r2SCAN on HSE06 geometries run on 4H-carborundum, defect pair of Sc incorporated on the Si sublattice and P incorporated on the C sublattice (Sc(Si)–P(C)), 4H polytype, charge +1, spin 1/2, on the quasi-cubic site of C and the quasi-cubic site of Si, about Cs symmetry, nucleus: Si with 4 C at 1.86 to 1.88 Å, 1.86 Å from the atom with the most spin, mean of 2 alike finished: local spin population from Voronoi analysis = -0.002 electrons